DFT results

crystal  system  theory  remark  mean formation energy per adsorbate (1.0 per nm², against HF(g), SiH4(g) and H2(g)) [eV]  mean formation energy per adsorbate (3.8 per nm², against HF(g), SiH4(g) and H2(g)) [eV]  mean formation energy per adsorbate (5.7 per nm², against HF(g), SiH4(g) and H2(g)) [eV]  mean formation energy per adsorbate (7.6 per nm², against HF(g), SiH4(g) and H2(g)) [eV]  mean formation energy per adsorbate (9.6 per nm², against HF(g), SiH4(g) and H2(g)) [eV]  mean formation energy per adsorbate (11.5 per nm², against HF(g), SiH4(g) and H2(g)) [eV]
SiF(ads) on δ-Ni2Si(100), Ni termination, axes chosen so that b < a < c  1.05 nm² of surface per periodic cell  rev-vdW-DF2  not checked against measurements  -1.98  -2.12  -2.12  -2.13  -2.00  -1.80